{"formula": "Ba2FeI6", "sg": "Fm-3m, cubic", "xc": "LDA", "remark": "doubtful", "net magnetic moment [μB/atom]": 0.43}
{"formula": "ilmenite-type manganese metagermanate", "sg": "R-3, rhombohedral", "case": "uniaxial strain ε = -2.4% along [0001]", "xc": "revTPSS", "net magnetic moment [μB/atom]": 0.00}
{"formula": "V3P2Se3", "sg": "P-62m, hexagonal", "xc": "LDA", "net magnetic moment [μB/atom]": 0.26}
{"formula": "RhCo3Pt", "sg": "R3m, rhombohedral", "case": "under biaxial strain of -0.8% in the (0001) plane", "xc": "LDA", "net magnetic moment [μB/atom]": 1.08}
{"formula": "V3Se4", "case": "sheet", "xc": "PW91", "net magnetic moment [μB/atom]": 0.92}
{"formula": "rutile-type cupric fluoride", "sg": "P4_2/mnm, tetragonal", "xc": "LAK", "net magnetic moment [μB/atom]": 0.33}
{"formula": "Ca3Mg3FeP4", "sg": "P6_3mc, hexagonal", "xc": "PBE", "net magnetic moment [μB/atom]": 0.21}
{"formula": "manganese diboride", "sg": "P6/mmm, hexagonal", "xc": "PBEsol", "remark": "not the ground state", "net magnetic moment [μB/atom]": 0.58, "measured": "saturation moment per atom 0.0833 μB (AlB2 type, bulk magnetic measurements)"}
{"formula": "CuVS2", "sg": "P-3m1, trigonal", "xc": "PBE", "remark": "not the ground state", "net magnetic moment [μB/atom]": 0.50}
{"formula": "L12 Fe3Ga", "sg": "Pm-3m", "case": "-1.6% uniaxial strain along [001]", "xc": "LDA", "net magnetic moment [μB/atom]": 1.61}
{"formula": "Co2Pd", "sg": "P-3m1", "case": "+1.5% uniaxial strain along [0001]", "xc": "LDA", "net magnetic moment [μB/atom]": 1.25}
{"formula": "nickel aluminum oxide", "sg": "Fd-3m, cubic", "case": "uniaxial strain ε = -1.5% along [110]", "xc": "PBEsol", "net magnetic moment [μB/atom]": 0.29}
{"formula": "CoPtCu", "sg": "P3m1", "case": "-0.8% biaxial strain in the (0001) plane", "xc": "LAK", "net magnetic moment [μB/atom]": 0.75}
{"formula": "SrNi2Cr2O8", "sg": "P1, triclinic", "xc": "r2SCAN", "net magnetic moment [μB/atom]": 0.46}
{"formula": "ordered Mo0.5W0.5Co2", "sg": "F-43m, cubic", "xc": "WC", "remark": "doubtful", "net magnetic moment [μB/atom]": 0.16}
{"formula": "La2Mn7As4", "sg": "Pmn2_1, orthorhombic", "xc": "PBE", "net magnetic moment [μB/atom]": 1.21}
{"formula": "MnFeAs", "sg": "P4/nmm, tetragonal", "case": "under biaxial strain of +1.5% in the (001) plane", "xc": "PBE", "net magnetic moment [μB/atom]": 0.00}
{"formula": "FeBr2", "case": "sheet, +1% biaxial strain in its plane", "xc": "LDA", "net magnetic moment [μB/atom]": 1.33}
{"formula": "Eu2AgCuSb2", "sg": "P-6m2, hexagonal", "xc": "PBEsol", "net magnetic moment [μB/atom]": 2.33}
{"formula": "CuGe2Pb3O6", "sg": "P4mm, tetragonal", "xc": "LDA+U", "net magnetic moment [μB/atom]": 0.02}
{"formula": "TiVO4", "sg": "C2/c, monoclinic", "xc": "LDA", "net magnetic moment [μB/atom]": 0.17}
{"formula": "Gd5NiBi3", "sg": "P6_3/mcm, hexagonal", "xc": "PBE+U", "net magnetic moment [μB/atom]": 4.25}
{"formula": "V2CrTa3C6", "sg": "C2/m, monoclinic", "case": "under biaxial strain of +2.4% in the (100) plane", "xc": "PBEsol", "net magnetic moment [μB/atom]": 0.13}
{"formula": "Co3NiCu3Zn", "sg": "P-6m2, hexagonal", "case": "at 2 GPa", "xc": "r2SCAN", "net magnetic moment [μB/atom]": 0.70}